compound	symmetry	system	theory	Seebeck coefficient α for a doping density of 1e+18/cm³ at 900 K [μV K⁻¹]	Seebeck coefficient α for a doping density of 1e+19/cm³ at 900 K [μV K⁻¹]	Seebeck coefficient α for a doping density of 1e+20/cm³ at 900 K [μV K⁻¹]	Seebeck coefficient α for a doping density of 1e+21/cm³ at 900 K [μV K⁻¹]
rhombohedral PrZnPO	-	conduction-band electrons	HSE	-716	-518	-322	-136
CsSmS$_2$	P6$_3$/mmc, hexagonal	conduction-band electrons	HSE	-659	-461	-266	-99
BaPbSi$_2$O$_6$	Cmcm, orthorhombic	conduction-band electrons	HSE06 + SOC	-720	-521	-322	-122
Mg$_2$Cd$_3$TeS$_4$	I$\bar{4}$m2, tetragonal	p-type carriers	HSE06 + SOC	712	514	316	112